DFT results

hexagonal GaPdAl (#187); DFT-r2SCAN; basal-plane resistivity scaling figure of merit (ρ_0λ): 12.41 10⁻¹⁶ Ω m²; product of resistivity and electron mean free path along the c direction: 11.34 10⁻¹⁶ Ω m²
tetragonal NiRu₂ (#139); DFT-r2SCAN; basal-plane resistivity scaling figure of merit (ρ_0λ): 4.235 10⁻¹⁶ Ω m²; product of resistivity and electron mean free path along the c direction: 8.029 10⁻¹⁶ Ω m²